First-principles data

When InSe₂ (#12) is calculated with r2SCAN+rVV10, the elastic constant C11 is 73.4 GPa, the elastic constant C12 is 27.6 GPa, the elastic constant C13 is 18.5 GPa, the elastic constant C22 is 104 GPa, the elastic constant C23 is 13.5 GPa and the elastic constant C33 is 38.3 GPa.
We ran r²SCAN on Ba₄HoPt₃O₁₂ (#12) and found that its total spin magnetization (SOC included, 4f moments excluded) is 0.62 μB per formula unit.
We ran r²SCAN on Nb6WGa (Pm-3) and found that its abs. cross section per particle volume (small sphere in water, 400–700 nm) is 12 μm²/μm³ and its abs. cross section per particle volume (small sphere in water, 700–1350 nm) is 2.9 μm²/μm³.
When BaCuSb2 (P4/nmm) is calculated with r2SCAN+rVV10, the width of the hyperbolic region is 0.92 eV and the average interband contribution to Im(ε) in the 800–2500 nm range is 11.